r²SCAN on HSE06 geometries run on monoclinic IGZO (P2/m, monoclinic), W on the Ga site (WGa), Ga and Zn ordered in rows, charge +2, spin 1/2, about Cs symmetry, nucleus: In with 6 O at 2.15 to 2.32 Å, 3.73 Å from the atom with the most spin (remark: sensitive to the k-mesh) finished: quadrupole coupling eQVzz/h of ¹¹⁵In = 211 MHz, net spin on the atom (in its Voronoi cell) = 0.006 electrons
HSE06 run on bixbyite indium oxide, N–N defect pair (NO–NO), charge +2, spin 1, about C2 symmetry, nucleus: In with 6 O at 2.12 to 2.23 Å, 4.83 Å from the atom with the most spin, mean of 2 alike (remark: the sign means little, as η is near 1) finished: quadrupole coupling eQVzz/h of ¹¹⁵In = -105 MHz, field-gradient asymmetry η = 0.98
DD-PBE0 on HSE06 geometries run on m-hafnium oxide, In–S defect pair (InHf–SO), charge 0, spin 1/2, on the O site with 3 Hf at a mean 2.08 Å, about C1 symmetry, nucleus: In with 5 O at 2.07 to 2.38 Å and 1 S at 2.36 Å, part of the defect, 2.36 Å from the atom with the most spin (remark: this charge is never the stable one) finished: quadrupole coupling eQVzz/h of ¹¹⁵In = -258 MHz, net spin on the atom (in its Voronoi cell) = 0.010 electrons